Calculated properties

With rVV10, we obtain for SbSeH [P-1] a density of states within about 0.2 eV of the Fermi level of 0.296 states/eV per atom.
Calculations on AgZr2Au3 [P4/mmm] with DFT-LDA yield a density of states within about 0.2 eV of the Fermi level of 0.870 states/eV per atom.
With r²SCAN, we obtain for Nb5In3 [Cmmm] a density of states within about 0.2 eV of the Fermi level of 0.580 states/eV per atom.
Calculations on MgSc2Pd3 [P4/mmm] with HISS (remark: doubtful: it relaxed to a cell whose proportions differ from the given one's by over 8%) yield a density of states within about 0.2 eV of the Fermi level of 0.444 states/eV per atom.
With rev-vdW-DF2, we obtain for Ta7Mo [Cmmm] (-2.4% biaxial strain in the (010) plane) a density of states within about 0.2 eV of the Fermi level of 1.189 states/eV per atom.
With r²SCAN, we obtain for SrAuAs [P-6m2] a density of states within about 0.2 eV of the Fermi level of 0.196 states/eV per atom and a mean Fermi velocity of 3.817 10⁵ m/s.
Calculations on CaHfTiPt2 [I-4m2] with SCAN+rVV10 yield a density of states within about 0.2 eV of the Fermi level of 0.522 states/eV per atom.
With AM05, we obtain for Zr2C [R-3m] a density of states within about 0.2 eV of the Fermi level of 0.494 states/eV per atom and a mean Fermi velocity of 4.028 10⁵ m/s.
With HSE, we obtain for Co4NbV3 [I4/mmm] a density of states within about 0.2 eV of the Fermi level of 0.841 states/eV per atom.
Calculations on GeTe2 [I4/mmm] with r2SCAN+SOC (remark: doubtful) yield a density of states within about 0.2 eV of the Fermi level of 0.408 states/eV per atom.
Calculations on MgAg2In [Fm-3m] with r²SCAN yield a density of states within about 0.2 eV of the Fermi level of 0.199 states/eV per atom, a mean Fermi velocity of 14.62 10⁵ m/s, a Drude plasma energy (mean over directions) of 7.718 eV and a resistivity times mean free path, ρλ (mean over directions) of 12.07 10⁻¹⁶ Ω m².
Calculations on Sc4AsSe3 [Cmmm] ((001) in-plane biaxial strain of +3%) with DFT-LDA yield a density of states within about 0.2 eV of the Fermi level of 0.464 states/eV per atom, an energy relative to the unstrained cell of 17.39 meV/atom and a mean in-plane stress, positive in tension of 4.726 GPa.
With GGA-PBEsol, we obtain for LiGaTe2 [I4/mcm] a density of states within about 0.2 eV of the Fermi level of 0.086 states/eV per atom.
Calculations on WTi3N4 [Pmm2] with r²SCAN yield a density of states within about 0.2 eV of the Fermi level of 0.202 states/eV per atom, a spin polarisation near the Fermi level of -63.20 % and a largest spin moment on one atom of 0.537 μB.
Calculations on BaSr3Zn2 [P4mm] with HISS yield a density of states within about 0.2 eV of the Fermi level of 0.850 states/eV per atom.
With optB86b-vdW, we obtain for Pb2MgSn2S5 [R-3m] a density of states within about 0.2 eV of the Fermi level of 0.018 states/eV per atom.
Calculations on Pb4CGe3 [P3m1] with r²SCAN yield a density of states within about 0.2 eV of the Fermi level of 0.265 states/eV per atom.
With LAK, we obtain for La3RuZn2 [P4/mmm] (under biaxial strain of -2.4% in the (001) plane, other dimensions fixed) a density of states within about 0.2 eV of the Fermi level of 0.907 states/eV per atom.
With GAM, we obtain for ZrNi2Si2 [I4/mmm] ((110) in-plane biaxial strain of -2.25%) a density of states within about 0.2 eV of the Fermi level of 0.570 states/eV per atom, an energy relative to the unstrained cell of 21.43 meV/atom and a mean in-plane stress, positive in tension of -11.56 GPa.
Calculations on V2In2N [R-3m] with r²SCAN yield a density of states within about 0.2 eV of the Fermi level of 0.656 states/eV per atom.
Calculations on ThCr2Si2-type LaNi2As2 ((001) in-plane biaxial strain of +1.5%) with HSE yield a density of states within about 0.2 eV of the Fermi level of 0.308 states/eV per atom, an energy relative to the unstrained cell of 4.716 meV/atom and a mean in-plane stress, positive in tension of 3.057 GPa.
With r²SCAN, we obtain for Ti2NiPdGa2 [P-6m2] (at 12 GPa) a density of states within about 0.2 eV of the Fermi level of 0.596 states/eV per atom.
With HSE, we obtain for MgPdZn2 [I4/mmm] a density of states within about 0.2 eV of the Fermi level of 0.184 states/eV per atom, a mean Fermi velocity of 11.81 10⁵ m/s, a shear modulus (Hill average) of 38.78 GPa, a Young's modulus (Hill average) of 102.4 GPa, an elastic constant C11 of 119.0 GPa and an elastic constant C12 of 105.9 GPa.
With HSE, we obtain for In2GaNSb2 [P3m1] (+3% biaxial strain in the (11-20) plane, other dimensions held) a density of states within about 0.2 eV of the Fermi level of 0.133 states/eV per atom.